{"compound": "GaAl3O6", "space_group": "Pna21", "method": "r2SCAN meta-GGA", "mean atomic volume [Å³/atom]": 9.2}
{"compound": "Hf₉Sc₃AsTe₂₃", "space_group": "P31m", "method": "r2SCAN meta-GGA", "shear modulus μ [GPa]": 14, "modulus of elasticity in tension [GPa]": 35}
{"compound": "BeHf₂Ge₃Se", "space_group": "P4/nmm", "method": "r2SCAN meta-GGA", "average surface energy of the equilibrium crystal shape [J/m^2]": 0.66, "percentage of total facet area from the dominant form in the equilibrium morphology [%]": 63, "flatness of the crystal's equilibrium form": 3.65, "Wulff shape elongation": 1, "sphericity of the equilibrium crystal shape": 0.71, "formation energy of a 5 nm nanoparticle [eV/atom]": -0.535}
{"compound": "Y₂BaO₄", "space_group": "Pnma", "method": "derived from HSE06, and from the study of self-trapping (r2SCAN, with the carrier's self-interaction removed), with any spin-orbit correction", "calculated separation of the self-trapped hole level from the CBM (any SOC correction included in the gap) [eV]": 3.49}